DFT results

r²SCAN molecular dynamics run on Si(100)-(2×1), with one F on each dimer atom, one impact of a neutral 75 eV Ar atom, incident along the normal, on a line that passes 1.31 Å from Si 2.5 Å below the top and 0.63 Å from Si 3.9 Å below the top, slab at 0 K, depths below the host's highest atom, negative above it (remark: one trajectory, not a mean) finished: distance of the incident particle from the nearest target atom 0.7 fs into the simulation = 3.23 Å, distance of the incident particle from the nearest target atom 4.1 fs into the simulation = 2.77 Å, distance of the incident particle from the nearest target atom 7.5 fs into the simulation = 2.39 Å, distance of the incident particle from the nearest target atom 11 fs into the simulation = 2.16 Å, distance of the incident particle from the nearest target atom 14.4 fs into the simulation = 2.14 Å, distance of the incident particle from the nearest target atom 17.9 fs into the simulation = 2.33 Å
r²SCAN molecular dynamics run on Si0.5Ge0.5(100)-(2×1), with one Cl on each dimer atom, one impact of a neutral 15 eV Ar atom, incident along the normal, aimed at a point 0.1 Å from the middle of the widest gap between the top atoms, on a line that passes 1.85 Å from Ge 1.2 Å below the top and 0.23 Å from Ge 2.5 Å below the top, slab at 0 K, depths below the host's highest atom, negative above it (remark: one trajectory, not a mean) finished: distance of the incident particle from the nearest target atom 1.3 fs into the simulation = 3.74 Å, distance of the incident particle from the nearest target atom 8.9 fs into the simulation = 3.30 Å, distance of the incident particle from the nearest target atom 16.6 fs into the simulation = 2.95 Å, distance of the incident particle from the nearest target atom 24.3 fs into the simulation = 2.73 Å, distance of the incident particle from the nearest target atom 32.2 fs into the simulation = 2.68 Å, distance of the incident particle from the nearest target atom 40.2 fs into the simulation = 2.82 Å
r²SCAN molecular dynamics run on (0001) face of β-Si3N4 with 6.0 × 10¹⁴ OH/cm² and 6.0 × 10¹⁴ NH/cm², one impact of a neutral 50 eV Ar atom, θ = 0°, aim point 0.1 Å from the topmost Si atom, impact parameters 0.96 Å to O at 1.2 Å above the top and 1.84 Å to H at 1.1 Å above the top, T = 0 K, depth positive below the host's topmost atom and negative above (remark: one trajectory, not a mean) finished: distance of the incident particle from the nearest target atom 39.1 fs into the simulation = 1.98 Å, distance of the incident particle from the nearest target atom 73.5 fs into the simulation = 2.85 Å, distance of the incident particle from the nearest target atom 89.3 fs into the simulation = 2.48 Å, distance of the incident particle from the nearest target atom 104.4 fs into the simulation = 3.08 Å, distance of the incident particle from the nearest target atom 134.1 fs into the simulation = 2.97 Å
r²SCAN molecular dynamics run on fluorinated m-HfO2(-111) (18.3 F/nm²), one impact of a neutral 25 eV Ne atom, perpendicular impact on a slab at 0 K, lateral offsets of 1.14 Å from F lying 1.0 Å above the uppermost host atom and 1.30 Å from Hf lying 0.5 Å below it, depth positive below that atom (remark: one trajectory, not a mean) finished: distance of the incident particle from the nearest target atom 31.8 fs into the simulation = 1.84 Å, distance of the incident particle from the nearest target atom 65.4 fs into the simulation = 1.87 Å, distance of the incident particle from the nearest target atom 107.3 fs into the simulation = 2.14 Å, distance of the incident particle from the nearest target atom 149 fs into the simulation = 2.03 Å, distance of the incident particle from the nearest target atom 223.6 fs into the simulation = 2.13 Å